Calculated properties

[optB88-vdW//r²SCAN+rVV10] TiN(111) with a full monolayer of O at the next-layer N lattice sites and 1/3 ML H bonded to O, reaction O-H* + Ru(EtCp)2 → O-Ru(EtCp)* + EtCpH (Ru(EtCp)2 = bis(ethylcyclopentadienyl)ruthenium) at a full inhibitor layer of 3-hexyne (bound by hexyne + H* → C6H11*; 3.1 per nm²), 1.62 nm² cell (remark: not checked against measurements; from a constrained structure, not a true saddle): transition-state level, with the zero of energy at the separated reactants = 4.37 eV, reaction barrier from the adsorbed state = 5.19 eV, change in transition-state energy due to the inhibitor (inhibited − uninhibited, most favorable site on each) = 3.81 eV
[transition-state theory on rev-vdW-DF2//r²SCAN+rVV10] Mo(110) (clean surface), reaction MoO2Cl2 → MoO2Cl* + Cl* at a full inhibitor layer of pinacolborane (bound by HBpin → BC6H12O2* + ½ H2; 2.6 per nm²), less one molecule per cell,, 1.54 nm² cell, gas at 10 Pa (remark: not checked against measurements; the product can fall back, so it assumes a further step that takes 1 s; with estimated vibrations): log10 of the net rate per site in s⁻¹ at 250 °C, for this reaction in the absence of competing ones = 0.5, log10 of the net rate per site in s⁻¹ at 400 °C, for this reaction in the absence of competing ones = 0.4, log10 of the net rate per site in s⁻¹ at 550 °C, for this reaction in the absence of competing ones = 0.3
[rev-vdW-DF2//r²SCAN+rVV10] clean NiSi(010) facet (space group No. 62 in the Pnma setting, shortest lattice vector b), reaction Ru(EtCp)2 → C14H17Ru* + H* (by C-H scission; Ru(EtCp)2 = bis(ethylcyclopentadienyl)ruthenium) at a full inhibitor layer of aniline (bound by aniline → C6H6N* + H*; 2.7 per nm²), 1.13 nm² cell (remark: not checked against measurements; the slab has a lower form): reaction energy before product desorption, relative to the separated reactants = -0.48 eV
[transition-state theory on rev-vdW-DF2//r²SCAN+rVV10] bare W(110), reaction Mo(cht)(CO)3 → Mo(cht)(CO)2* + CO* (Mo(cht)(CO)3 = tricarbonyl(cycloheptatriene)molybdenum) at a full inhibitor layer of butylphosphonic acid (bound by BuPO3H2 → PC4H10O3* + ½ H2; 5.4 per nm²), 1.48 nm² cell, gas at 10 Pa (remark: not checked against measurements; a structure isn't fully relaxed; from a constrained structure, not a true saddle; the final products' energy is unknown; with estimated vibrations): log10 of the net rate per site in s⁻¹ at 150 °C, for this reaction in the absence of competing ones = -102.8, log10 of the net rate per site in s⁻¹ at 250 °C, for this reaction in the absence of competing ones = -84.0, log10 of the net rate per site in s⁻¹ at 350 °C, for this reaction in the absence of competing ones = -71.2
[HSE06-D3(BJ)//r²SCAN+rVV10] a-HfO₂ (6.7 OH/nm²), inhibitor layer of (dimethylamino)dimethyl(3,3,3-trifluoropropyl)silane (bound by SiMe2(C2H4CF3)(NMe2) + H* → SiC5H10F3* + C2H7N), 1.19 nm² cell (remark: r2SCAN+rVV10 missed its lab check on layers' densities and losses; one patch of a glass that a learned potential made): mean reaction energy of the molecules added between 0 and 0.8 per nm² = -1.40 eV
[rev-vdW-DF2//r²SCAN+rVV10] bare Cu(111), reaction HfCl4 → HfCl3* + Cl* at a full inhibitor layer of octylphosphonic acid (bound by OctPO3H2 → PC8H18O3* + ½ H2; 5.4 per nm²), less one molecule per cell,, 1.48 nm² cell (remark: not checked against measurements; the inhibitors move aside, over an unknown barrier; the reference layer relaxed to a lower form): reaction energy before product desorption, relative to the separated reactants = -0.64 eV
[transition-state theory on rev-vdW-DF2//r²SCAN+rVV10] AlN(0001), with NH2 on three in four of the top Al atoms and NH3 on the rest, carrying the product of N-H* + MoO2(acac)2 → N-MoO(OH)(acac)2*, reaction MoO(OH)(acac)2* + H2 → MoHO(OH)(acac)* + Hacac, 1.00 nm² cell, gas at 10 Pa (remark: not checked against measurements; an unconfirmed saddle; the adsorbed and transition states count from slightly different forms of the surface; the polar slab has an unscreened field; the precursor's own reaction is doubtful; the saddle covers only part of the step; with estimated vibrations): log10 of the net rate per site in s⁻¹ at 150 °C, for this reaction in the absence of competing ones = -7.4, log10 of the net rate per site in s⁻¹ at 250 °C, for this reaction in the absence of competing ones = -5.3, log10 of the net rate per site in s⁻¹ at 350 °C, for this reaction in the absence of competing ones = -3.8, log10 of the net rate per site in s⁻¹ at 450 °C, for this reaction in the absence of competing ones = -2.7
[HSE06-D3(BJ)//r²SCAN+rVV10] (0001)-oriented wurtzite ZnO with a hydroxyl-terminated surface carrying 5.6 bridged OH groups/nm², reaction Ru(EtCp)2 → Ru(EtCp)* + EtCp* (Ru(EtCp)2 = bis(ethylcyclopentadienyl)ruthenium) at a full inhibitor layer of aniline (bound by aniline + OH* → C6H6N* + H2O; 4.9 per nm²), less one molecule per cell,, 1.44 nm² cell (remark: not checked against measurements; a structure isn't fully relaxed; a surface atom is drawn up, over an unknown barrier; from a constrained structure, not a true saddle; the polar slab has an unscreened field): transition-state level, with the zero of energy at the separated reactants = 8.47 eV, reaction barrier from the adsorbed state = 9.23 eV, change in transition-state energy due to the inhibitor (inhibited − uninhibited, most favorable site on each) = 7.93 eV
[rev-vdW-DF2//r²SCAN+rVV10] hydroxylated rutile SnO₂(110) with terminal and bridging OH at 4.7 and 4.7 per nm² respectively, reaction O-H* + MoO2Cl2 → O-MoOCl2(OH)*, 1.29 nm² cell (remark: r2SCAN+rVV10 missed its lab check on barriers; a lower path may exist; other bonds change too; sensitive to the slab's thickness): reaction barrier from the adsorbed state = 0.42 eV, transition-state level, with the zero of energy at the separated reactants = -0.26 eV
[r²SCAN+rVV10] wurtzite CoO(0001) with 5.7 bridging OH per nm² (a model of native cobalt oxide), inhibitor layer of trimethoxy(propyl)silane (bound by Si(nPr)(OMe)3 + H* → SiC5H13O2* + CH4O), 1.40 nm² cell (remark: this method missed its lab check on layers' densities and losses): mean reaction energy of the molecules added between 0 and 0.7 per nm² = -0.99 eV
[transition-state theory on rev-vdW-DF2//r²SCAN+rVV10] bare CoSi₂(111) slab with a Si-Co-Si top trilayer, MoCl5 adsorbed on a full inhibitor layer of aniline (bound by aniline → C6H6N* + H*; 3.6 per nm²), 1.10 nm² cell, gas at 10 Pa (remark: not checked against measurements; the adsorbed precursor is ionized, so this holds only at about one per cell; with estimated vibrations): lg θeq for molecular adsorption at 400 °C, with no reactions considered = -6.5
[transition-state theory on rev-vdW-DF2//r²SCAN+rVV10] Ru(0001) (clean surface), reaction Ru(tmm)(CO)3 → Ru(tmm)(CO)2* + CO* (Ru(tmm)(CO)3 = tricarbonyl(trimethylenemethane)ruthenium) at a full inhibitor layer of phenylphosphonic acid (bound by PhPO3H2 → PC6H6O3* + ½ H2; 1.9 per nm²), less one molecule per cell,, 1.57 nm² cell, gas at 10 Pa (remark: not checked against measurements; from a constrained structure, not a true saddle; no saddle was found; the product can fall back, so it assumes a further step that takes 1 s; with estimated vibrations): log10 of the net rate per site in s⁻¹ at 150 °C, for this reaction in the absence of competing ones = 0.6, log10 of the net rate per site in s⁻¹ at 250 °C, for this reaction in the absence of competing ones = 0.5, log10 of the net rate per site in s⁻¹ at 350 °C, for this reaction in the absence of competing ones = 0.4
[transition-state theory on rev-vdW-DF2//r²SCAN+rVV10] bare c-TaN(100) (distorted), reaction Ta(NMe2)5 → Ta(NMe2)4* + NMe2* (Ta(NMe2)5 = pentakis(dimethylamido)tantalum) at a full inhibitor layer of aniline (bound by aniline → C6H6N* + ½ H2; 3.9 per nm²), less one molecule per cell,, 1.54 nm² cell, gas at 10 Pa (remark: not checked against measurements; from a constrained structure, not a true saddle; its electronic state is in doubt; the ideal slab's distortion is peculiar to this cell; with estimated vibrations): Arrhenius activation energy for reaction from the adsorbed state (250 °C) = 2.50 eV, log k (base 10, k in s⁻¹) for the surface reaction from the adsorbed state at 250 °C = -13.9, log10 of the reactive uptake coefficient at 250 °C = -26.3
[HSE06-D3(BJ)//r²SCAN+rVV10] SiO₂(101) (α-cristobalite, 4.9 surface Cl/nm²), tetrakis(ethylmethylamido)hafnium adsorbed, 1.63 nm² cell (remark: not checked against measurements): energy change on adsorption of the intact molecule (negative if bound) = -0.81 eV
[optB88-vdW//r²SCAN+rVV10] Co(0001) (clean surface), dicarbonyl(cyclopentadienyl)cobalt adsorbed on a full inhibitor layer of aniline (bound by aniline → C6H6N* + ½ H2; 2.0 per nm²), less one molecule per cell,, 1.47 nm² cell (remark: not checked against measurements): energy change on adsorption of the intact molecule (negative if bound) = -2.67 eV
[optB88-vdW//r²SCAN+rVV10] O-Ru(C₅H₅)(CO)₂*-bearing amorphous TiO₂ (4.1 OH per nm²) from O-H* + Ru(C5H5)(C2H5)(CO)2 → O-Ru(C₅H₅)(CO)₂* + C₂H₆, reaction Ru(C5H5)(CO)2* + H2 → RuH(C5H5)(CO)2* + H* (with that H on an atom that held the fragment), 1.46 nm² cell (remark: not checked against measurements; one patch of a glass that a learned potential made): reaction barrier from the adsorbed state = 1.30 eV, transition-state level, with the zero of energy at the separated reactants = 1.18 eV
[ωB97M-V//r²SCAN+rVV10] a-Al₂O₃ (7.2 OH/nm²), reaction [C6H5N]H* + InCp → [C6H5N]In* + CpH (InCp = (cyclopentadienyl)indium) at a full inhibitor layer of aniline (bound by aniline + OH* → C6H6N* + H2O; 4.5 per nm²), less one molecule per cell,, 1.11 nm² cell (remark: not checked against measurements; one patch of a glass that a learned potential made; the slab has a lower form): transition-state level, with the zero of energy at the separated reactants = 1.02 eV, reaction barrier from the adsorbed state = 1.52 eV, reaction energy before product desorption, relative to the separated reactants = 0.24 eV, reaction energy to the fully separated products, referenced to the separated reactants = 0.87 eV
[transition-state theory on rev-vdW-DF2//r²SCAN+rVV10] amorphous Si₃N₄ surface with 4.3 NH₂ nm⁻² and 4.3 NH nm⁻², bis(ethylcyclopentadienyl)ruthenium adsorbed on a full inhibitor layer of (3-aminopropyl)triethoxysilane (bound by APTES → SiC9H22NO3* + H*; 1.7 per nm²), less one molecule per cell,, 1.16 nm² cell (remark: not checked against measurements; one patch of a glass that a learned potential made; the slab has a lower form; with estimated vibrations): kB T² d ln k_des/dT for molecular desorption at 250 °C = 0.96 eV, log10 of the molecular desorption rate constant in s⁻¹ at 150 °C = 6.8, log10 of the molecular desorption rate constant in s⁻¹ at 250 °C = 9.0, log10 of the molecular desorption rate constant in s⁻¹ at 350 °C = 10.5
[r²SCAN+rVV10] native-oxide model for ruthenium consisting of a disordered RuO₂ layer on Ru(0001) with 3.8 OH per square nanometre, reaction Ru(tmm)(CO)3 → Ru(tmm)(CO)2* + CO (Ru(tmm)(CO)3 = tricarbonyl(trimethylenemethane)ruthenium) at a full inhibitor layer of acetylacetone (enol) (bound by Hacac + OH* → C5H7O2* + H2O; 2.5 per nm²), less one molecule per cell,, 1.57 nm² cell (remark: a spectator ligand has slipped on or left its metal; an unconfirmed saddle; one patch of a glass that a learned potential made): transition-state Ru–O distance (reacting atoms) = 2.70 Å, transition-state Ru–C distance (reacting atoms) = 1.93 Å
[optB88-vdW//r²SCAN+rVV10] Si(100)-(2×1) surface with one NH₂ and one H per dimer and all NH₂ groups aligned on one side of the row, reaction N-H* + Hf(NEtMe)4 → N-Hf(NEtMe)3* + HNEtMe (Hf(NEtMe)4 = tetrakis(ethylmethylamido)hafnium), 1.18 nm² cell (remark: not checked against measurements): reaction energy before product desorption, relative to the separated reactants = -1.50 eV, reaction energy to the fully separated products, referenced to the separated reactants = -0.75 eV, energy of desorption of the volatile product = 0.75 eV
[r²SCAN+rVV10] hydroxylated monoclinic ZrO₂(1̄11) with 4.5 bridging OH nm⁻², reaction O-H* + HfCl4 → O-HfCl3* + HCl at a full inhibitor layer of acetic acid (bound by AcOH + OH* → C2H3O2* + H2O; 4.5 per nm²), less one molecule per cell,, 1.33 nm² cell (remark: not checked against measurements): transition-state level, with the zero of energy at the separated reactants = -1.58 eV, reaction barrier from the adsorbed state = 0.71 eV, change in transition-state energy due to the inhibitor (inhibited − uninhibited, most favorable site on each) = 0.78 eV, reaction energy before product desorption, relative to the separated reactants = -1.67 eV, reaction energy to the fully separated products, referenced to the separated reactants = -0.97 eV
[transition-state theory on optB88-vdW//r²SCAN+rVV10] GaN(0001), with OH on three in four of the top Ga atoms and H2O on the rest, reaction MoCl5 → MoCl5* (in which the surface's O-H bond parts), 1.05 nm² cell, gas at 10 Pa (remark: r2SCAN+rVV10 missed its lab check on sticking probabilities; a lower, reacted state exists; from a constrained structure, not a true saddle; includes a surface proton's move; the polar slab has an unscreened field; the product can fall back, so it assumes a further step that takes 1 s; the slab has a lower form; with estimated vibrations): log10 of the net rate per site in s⁻¹ at 150 °C, for this reaction in the absence of competing ones = -4.9, log10 of the net rate per site in s⁻¹ at 250 °C, for this reaction in the absence of competing ones = -4.0, log10 of the net rate per site in s⁻¹ at 350 °C, for this reaction in the absence of competing ones = -4.5, log10 of the net rate per site in s⁻¹ at 450 °C, for this reaction in the absence of competing ones = -6.1
[r²SCAN+rVV10] amorphous WO3 with 4.1 OH per nm² (a model of tungsten's native oxide), carrying the product of O-H* + Mo(NtBu)2(NMe2)2 → O-Mo(NtBu)2(NMe2)* + HNMe2, H2 adsorbed, 1.46 nm² cell (remark: one patch of a glass that a learned potential made; the precursor's own reaction is doubtful): closest approach of the molecule's H to any surface O atom = 2.68 Å, net Bader charge of the adsorbed molecule = 0.01 e
[transition-state theory on r²SCAN+rVV10] bare C54 TiSi₂(001) surface, H2O adsorbed on a full inhibitor layer of butylphosphonic acid (bound by BuPO3H2 → PC4H10O3* + H*; 3.8 per nm²), 1.57 nm² cell (remark: this method missed its lab check on layers' densities and losses; includes a rearrangement of the surface; the slab has a lower form): kB T² d ln k_des/dT for molecular desorption at 250 °C = 0.81 eV, lg(A/s⁻¹) for desorption of the undissociated molecule, T = 250 °C = 16.8, log10 of the molecular desorption rate constant in s⁻¹ at 150 °C = 7.1, log10 of the molecular desorption rate constant in s⁻¹ at 250 °C = 8.9, log10 of the molecular desorption rate constant in s⁻¹ at 350 °C = 10.2, log10 of the molecular desorption rate constant in s⁻¹ at 450 °C = 11.1